DFT results

Q: What does r²SCAN give for Pd7Ge in Fm-3m (-1.2% biaxial strain in the (001) plane)?
A: The DOS near EF (about ±0.2 eV) is 1.215 states/eV per atom, the strain energy is 1.652 meV per atom and the ⟨σ∥⟩ (tension positive) is -1.550 GPa.

Q: What does LDA give for rhombohedral Sr₄RhAg₃ in R3̄m, #166 (on the lattice of Ca4RhAg3)?
A: The DOS near EF (about ±0.2 eV) is 0.508 states/eV per atom.

Q: What does HSE06 give for rhombohedral HgInSbSe in R3m, #160 (on the lattice of CdInSbSe)?
A: The computed energy gap is 0.00 eV.

Q: What does GGA-PBEsol give for MnRhCoGe in F-43m (+2% uniaxial strain along [111], other dimensions held)?
A: The ⟨dNN⟩ is 2.535 angstrom, the minimum first-shell distance around Ge is 2.531 angstrom and the d_max from Ge to its first coordination shell is 2.602 angstrom.

Q: What does M06-SX give for PbMoSe3Te in Pm?
A: The computed energy gap is 0.00 eV.

Q: What does GGA-PBEsol give for PbTiTeO6 in P-6c2?
A: The harmonic mean of the directional hole effective masses is 0.642 m_0, the arithmetic mean of the Voigt and Reuss shear moduli is 37.11 GPa, the Young's modulus (Voigt–Reuss–Hill average) is 99.34 GPa, the c11 is 204.6 GPa and the c12 is 122.9 GPa.

Q: What does HSE06+D3(BJ) give for triclinic ZnAs₂F₁₂ in P1̄, #2?
A: The computed direct band gap is 6.949 eV.

Q: What does HSE06 give for orthorhombic ZnSnAsP in I2₁2₁2₁, #24 (+2.4% uniaxial strain along [100])?
A: The V/N is 24.2 Å3/atom.

Q: What does PBEsol+D3(BJ) give for hexagonal BaHOI in P6₃mc, #186?
A: The harmonic mean of the directional hole effective masses is 1.109 m_0.

Q: What does GFN1-xTB (tight binding) give for monoclinic Pb₅ZnSe₆ in C2/m, #12 (+2% uniaxial strain along [001])?
A: The V/N is 25.8 Å3/atom.

Task: estimate the GGA-PBEsol result for TlSe-type thallium indium ditelluride (-1% biaxial strain in the (100) plane) (remark: doubtful: the gap is so narrow that the bands may be crossed or inverted).
Answer: computed energy gap 0.12 eV
Experiment gives unstrained TlInTe2 (I4/mcm) a band gap of 0.86 eV (indirect).

Task: estimate the GGA-PBEsol result for monoclinic Zr₂NiGeSi in C2/m, #12 (+2.4% biaxial strain in the (001) plane).
Answer: DOS near EF (about ±0.2 eV) 0.537 states/eV per atom, strain energy 15.20 meV per atom and ⟨σ∥⟩ (tension positive) 6.299 GPa

Task: estimate the LDA result for orthorhombic Zn₂PtO₄ in Imma, #74 (Imma order with 46% unlike pairs).
Answer: V/N 10.9 Å3/atom

Task: estimate the PET-OMat-S (machine-learned potential) result for orthorhombic Al₆PSb₅ in Pmmm, #47.
Answer: V/N 21.3 Å3/atom

Task: estimate the HSE06 result for orthorhombic HfRh₅ in Cmmm, #65.
Answer: ΔHf -0.58 eV atom⁻¹

Task: estimate the GGA-PBEsol result for orthorhombic HfMnCoPt in Pmmm, #47.
Answer: V/N 14.3 Å3/atom